At the r²SCAN level, Zn diffusion along the coincidence interface of Cu(111) with β-Si3N4(0001) (matched at 9:1 surface cells, rotated by 0°, Si3N4 strained by -0.3% and -0.3%) (remark: this method missed its lab check; an idealized interface) shows a migration energy of the Zn–vacancy pair on Cu sites along [-101] of 0.94 eV and a migration energy of the Zn–vacancy pair on Cu sites along [1-21] of 0.94 eV.